Calculated properties

## Zr4C3P (space group R-3m)
PBEsol results
remark: without LO-TO splitting
highest optical phonon frequency at Γ: 616 cm^-1

## indium aluminum arsenide (InAl5As6) (space group C2, no. 5)
PET-OMAD-S (machine-learned potential) results
remark: without LO-TO splitting
highest optical phonon frequency at Γ: 360 cm^-1

## intermetallic VRh (space group P2/m, no. 10)
PET-OMat-S (machine-learned potential) results
remark: without LO-TO splitting
highest optical phonon frequency at Γ: 281 cm^-1

## VGeO4 (space group I41md)
CHGNet 0.3.0 (machine-learned potential) results
remark: without LO-TO splitting
highest optical phonon frequency at Γ: 704 cm^-1

## CaMgBi (space group I4/mmm)
PBEsol results
remark: without LO-TO splitting
highest optical phonon frequency at Γ: 233 cm^-1

## intermetallic Ti2Fe3Pt4 (space group C2/m, no. 12)
MACE-MPA-0 (machine-learned potential) results
remark: without LO-TO splitting
highest optical phonon frequency at Γ: 223 cm^-1

## intermetallic ZrAg5 (space group C2/m, no. 12)
PBEsol results
remark: without LO-TO splitting
highest optical phonon frequency at Γ: 190 cm^-1

## ZrTiCoPd (space group P4mm)
PET-OMat-S (machine-learned potential) results
remark: without LO-TO splitting
highest optical phonon frequency at Γ: 251 cm^-1